Simulation summary

DFT (PBE) gives CuGe3Te4 (Cmmm) a N(E) within ~0.2 eV of EF of 0.425 states/eV per atom. rSCAN predicts that Pt4Ni2Ge2Si (Amm2) (-2% biaxial strain in the (001) plane) has a N(E) within ~0.2 eV of EF of 0.215 states/eV per atom. DFT (PBE) gives MoCo2B4 (Immm) (-1% uniaxial strain along [001]) a N(E) within ~0.2 eV of EF of 0.273 states/eV per atom, an E(ε) − E(0) of 1.394 meV per atom and a σ (uniaxial, tension positive) of -5.395 GPa. DFT (r2SCAN) predicts that AuFeOS (R3m) (+2.4% biaxial strain in the (0001) plane) (remark: doubtful: the average over energy may be far from the value at the Fermi level itself, and can even change the other way) has a N(E) within ~0.2 eV of EF of 0.460 states/eV per atom, a Fermi velocity averaged over the Fermi surface of 3.097 10⁵ m/s and a spin polarisation in the vicinity of the Fermi level of -37.54 %. DFT (PBE) gives Na2YBiSb (P4/nmm) a N(E) within ~0.2 eV of EF of 0.168 states/eV per atom. DFT (PBE) predicts that titanium monoboride (Pnma) (+3% biaxial strain in the (100) plane, other dimensions held) has a N(E) within ~0.2 eV of EF of 0.565 states/eV per atom and an average in-plane stress (tensile positive) of 13.63 GPa. PBE+rVV10L gives Mn2FePt (P4/mmm) (on the lattice of Mn2FeNi) a N(E) within ~0.2 eV of EF of 1.091 states/eV per atom, a spin polarisation in the vicinity of the Fermi level of 12.56 % and a largest on-site spin moment of 3.515 μ_B. DFT (PBEsol) gives VNb2WC4 (Pmm2) a N(E) within ~0.2 eV of EF of 0.674 states/eV per atom. DFT (PBE) gives MnPd (Pm-3m) (remark: not the ground state) a N(E) within ~0.2 eV of EF of 0.578 states/eV per atom, a Fermi velocity averaged over the Fermi surface of 5.771 10⁵ m/s, a spin polarisation in the vicinity of the Fermi level of -45.88 % and a largest on-site spin moment of 3.834 μ_B. As measured, MnPd (CuAuI type, P4/mmm) has an ordered moment of 4.4 μB (for Mn, 298 K, neutron diffraction). DFT (PBE) predicts that Rh3Ge2Se2 (R-3m) has a N(E) within ~0.2 eV of EF of 0.386 states/eV per atom. WC predicts that V2TiC3 (P-3m1) has a N(E) within ~0.2 eV of EF of 0.444 states/eV per atom. DFT (PBE) gives PdNi3Ge4 (Pm) (-1.6% uniaxial strain along [100]) a N(E) within ~0.2 eV of EF of 0.332 states/eV per atom, an E(ε) − E(0) of 1.730 meV per atom and a σ (uniaxial, tension positive) of -2.250 GPa. DFT (r2SCAN) predicts that NiIr2 (Immm) has a N(E) within ~0.2 eV of EF of 1.074 states/eV per atom and a Fermi velocity averaged over the Fermi surface of 3.770 10⁵ m/s. DFT-LDA gives ZrMoN2 (P-3m1) (+1.5% biaxial strain in the (11-20) plane) a N(E) within ~0.2 eV of EF of 0.309 states/eV per atom. SCAN predicts that Pb2Au (I4/mcm) has a N(E) within ~0.2 eV of EF of 0.353 states/eV per atom. PW91 gives ordered HfVGe0.5Si0.5 (P4mm) a N(E) within ~0.2 eV of EF of 0.426 states/eV per atom. DFT (r2SCAN) predicts that Zr2Ga (I4/mcm) has a N(E) within ~0.2 eV of EF of 0.846 states/eV per atom. DFT (PBEsol) gives WMo3 (P2/m) a N(E) within ~0.2 eV of EF of 0.566 states/eV per atom and a Fermi velocity averaged over the Fermi surface of 7.197 10⁵ m/s. DFT-LDA predicts that Ni4Cd3Si3 (Pm) has a N(E) within ~0.2 eV of EF of 0.276 states/eV per atom. DFT (PBEsol) gives CoW2Ge3Si3 (I4mm) a N(E) within ~0.2 eV of EF of 0.240 states/eV per atom. DFT (r2SCAN) predicts that aluminium antimonide (Fm-3m) (on the lattice of InSb) has a N(E) within ~0.2 eV of EF of 0.676 states/eV per atom and a Fermi velocity averaged over the Fermi surface of 8.246 10⁵ m/s. optB88-vdW gives yttrium(II) oxide (F-43m) (-1% biaxial strain in the (110) plane) a N(E) within ~0.2 eV of EF of 0.749 states/eV per atom and a Fermi velocity averaged over the Fermi surface of 3.930 10⁵ m/s. DFT (PBE) gives BaNbPt4 (F-43m) a N(E) within ~0.2 eV of EF of 1.173 states/eV per atom. DFT-LDA gives CoAgTe4 (P2/m) (+1.5% biaxial strain in the (001) plane, other dimensions held) a N(E) within ~0.2 eV of EF of 0.563 states/eV per atom.